How well do first-principles methods describe CsCl-type RhBe?

Density
- experiment: 9.036 g/cm³ (X-ray density)
- calculated, r²SCAN: 8.8 g/cm³
- calculated, GGA-PBEsol: 8.902 g/cm³
- calculated, GGA-PBE: 8.65 g/cm³

Lattice constant a
- experiment: 2.739 Å (CsCl type, X-ray diffraction)
- calculated, GGA-PBEsol: 2.754 Å